Computed values

Task: estimate the r2SCAN result for Co_Ge in GaMnGe in P4/nmm, tetragonal (on 1 of 8 sublattice sites).
Answer: density of states within about 0.4 eV of the Fermi level 0.418 states/eV per atom, spin polarisation near the Fermi level -15.18 %, net spin moment of the cell 27.21 μB and largest spin moment on one atom 3.518 μB

Task: estimate the HSE06 result for Ga2Ag2STe3 in C2, monoclinic.
Answer: volume 28.3 Å³/atom

Q: What does HSE06 give for Si4As3NO2 in P1, triclinic (remark: doubtful: the cell and its end members may not have kept one structure)?
A: The energy of mixing from Si2N2O and Si2As2O in the Cmc21 structure is 115.5 meV/atom.

Q: What does PBEsol give for Zn_Cd in CdCu2SiS2Se2 in C2, monoclinic (on 1 of 4 sublattice sites)?
A: The substitution energy is -0.12 eV.

Task: estimate the PBEsol result for the (100) surface of ZrFe4Si2 in P42/mnm (10.3 Å film).
Answer: density of states within about 0.2 eV of the Fermi level 0.829 states/eV per atom, spin polarisation near the Fermi level -8.24 % and largest spin moment on one atom 2.231 μB

Q: What does PBEsol give for ZrHfSc6O12 in Pm, monoclinic?
A: The volume is 10.9 Å³/atom.

Q: What does r2SCAN+SOC give for neutral V_Al (site 2 of 3) in Al3W in Pmm2, orthorhombic (simulation box of 32 atoms)?
A: The density of states within about 0.4 eV of the Fermi level is 0.344 states/eV per atom.

Q: What does PBEsol give for the (110) surface of ZnCuRhHf in F-43m, cubic (4.4 Å thick film)?
A: The work function is 4.02 eV.

Task: estimate the r2SCAN result for B_Ge in chalcopyrite ZnGeAs2 in I-42d, tetragonal (on 1 of 8 sublattice sites).
Answer: substitution energy 1.16 eV

Q: What does PBEsol give for ZnCu4Ni4 in I4/mmm, tetragonal?
A: The volume is 11.0 Å³/atom.

Q: What does r2SCAN give for neutral V_In (next to 4 As) in Al3In3N2As4 in P3m1, trigonal (simulation box of 36 atoms)?
A: The mean outward shift of the defect site's first shell of neighbours is -0.463 Å and the largest shift of a host atom is 0.529 Å.

Task: estimate the r2SCAN result for Bi2SeO6 in Ccce.
Answer: theoretical smallest direct gap 2.769 eV

Q: What does PBEsol give for the (100) surface of PbClI in P4/nmm, tetragonal (7.1 Å thick film)?
A: The electron affinity is 4.13 eV.

Task: estimate the AM05 result for Pb substituting for Na in NaHF2 in R-3m (1 in 8).
Answer: net spin moment of the cell 0.999 μB and largest spin moment on one atom 0.493 μB

Q: What does PBEsol give for FePtO3 in Cmmm?
A: The theoretical band gap is 0.00 eV.

Task: estimate the PBEsol result for Zn substituting for In in Sc4InC2S in P-6m2 (1 in 4).
Answer: density of states within about 0.4 eV of the Fermi level 0.400 states/eV per atom

Task: estimate the r2SCAN result for a (010)-oriented film of Co6TaTi5 (≈12-Å-thick layer, film plane {110} in the underlying cubic frame, outermost Co exchanged for Ir).
Answer: theoretical band gap 0.00 eV

Q: What does r2SCAN+rVV10 give for neutral V_La in double perovskite La2LiSbO6 (40-atom simulation cell, with respect to the elemental phases)?
A: The formation energy is 14.27 eV.

Q: What does HISS give for neutral V_K (9-fold site) in Ag2K3F7 in Ccce, orthorhombic (simulation box of 24 atoms)?
A: The density of states within about 0.4 eV of the Fermi level is 0.164 states/eV per atom.

Task: estimate the r2SCAN result for neutral V_Sc in TaSc2Ba3O9 in P-3m1, trigonal (simulation box of 30 atoms).
Answer: density of states within about 0.4 eV of the Fermi level 0.868 states/eV per atom

Task: estimate the PBEsol result for IrTa in Pmma, orthorhombic.
Answer: formation energy -0.59 eV/atom

Task: estimate the HSE06 result for neutral V_Mg in Pt5Mg2Sb in Pbam, orthorhombic (32-atom simulation cell, with respect to the elemental phases) (remark: doubtful: it includes the strain energy of another functional's geometry).
Answer: formation energy 2.28 eV

Task: estimate the HSE06 result for the (010) surface of YO2 in C2/m (9.3 Å film).
Answer: theoretical smallest direct gap 3.866 eV

Q: What does BEEF-vdW give for Ti substituting for Hf in HfMoGa6 in P4/mmm (1 in 4)?
A: The density of states within about 0.4 eV of the Fermi level is 0.422 states/eV per atom.

Task: estimate the N12 result for neutral V_Ni (site 1 of 4) in Ni9Fe2Ta in P4/mmm, tetragonal (simulation box of 48 atoms).
Answer: density of states within about 0.4 eV of the Fermi level 0.896 states/eV per atom, spin polarisation near the Fermi level -50.01 %, net spin moment of the cell 36.2 μB and largest spin moment on one atom 2.879 μB

Q: What does HISS+SOC give for the (11-20) surface of ZnCs4As2 in R-3m, rhombohedral (6.2 Å thick film)?
A: The electron affinity is 0.97 eV.

Q: What does LAK give for neutral Zr_i in Al2GaZr in P4/mmm, tetragonal (simulation box of 32 atoms)?
A: The density of states within about 0.4 eV of the Fermi level is 0.413 states/eV per atom.

Task: estimate the PBEsol+D3(BJ) result for Ge2Sn3C3 in Pm, monoclinic.
Answer: density of states within about 0.4 eV of the Fermi level 0.085 states/eV per atom

Q: What does HSE06 give for a neutral Te-on-Si antisite in Sc8Si3Te4Se in R-3m (32-atom cell, from the pure elements) (remark: doubtful: it includes the strain energy of another functional's geometry)?
A: The formation energy is -0.76 eV.

Q: What does HSE06 give for ZnMoZrHf in F-43m, cubic (remark: doubtful: it includes the strain energy of another functional's geometry)?
A: The formation energy is -0.11 eV/atom.

Task: estimate the MVS result for CuCs5Sb2 in R-3m, rhombohedral.
Answer: hole mass (harmonic mean over directions) 1.056 m_e

Q: What does HSE06 give for the (001) surface of PtRu6Ta5 in Immm, orthorhombic (12.7 Å thick film)?
A: The theoretical band gap is 0.00 eV.